- Ga3Re (100) surface in P4_2/mnm, 6.5 Å slab: PBEsol density of states within about 0.2 eV of the Fermi level 0.528 states/eV per atom
- BaSr4Ca8 in C2/m, (010) surface, 8.5 Å film: PBEsol density of states within about 0.2 eV of the Fermi level 1.232 states/eV per atom
- GeHfNi (010) surface in Pnma, 7.7 Å slab: r2SCAN+rVV10 density of states within about 0.2 eV of the Fermi level 0.741 states/eV per atom
- FePt2W (110) surface in P4/mmm, 3.8 Å slab: HSEsol (remark: doubtful: the run may have ended in a false, metastable or unconverged electronic or spin state) density of states within about 0.2 eV of the Fermi level 0.425 states/eV per atom, spin polarisation near the Fermi level -21.15 %, largest spin moment on one atom 3.617 μB
- Cr2N2TiW (110) surface in P4mm, 4.1 Å slab: LDA density of states within about 0.2 eV of the Fermi level 0.740 states/eV per atom
- CrMoTa4 in P4/mmm: LDA density of states within about 0.2 eV of the Fermi level 1.044 states/eV per atom
- Ni2CuIn2 in P3m1: PBEsol density of states within about 0.2 eV of the Fermi level 0.576 states/eV per atom, shear modulus (Hill average) 38.69 GPa, Young's modulus (Hill average) 105.0 GPa, elastic constant C11 184.7 GPa, elastic constant C12 114.0 GPa, elastic constant C13 66.77 GPa
- Al8Rh (110) surface in I4/mmm, 11.9 Å slab: HSEsol density of states within about 0.2 eV of the Fermi level 0.441 states/eV per atom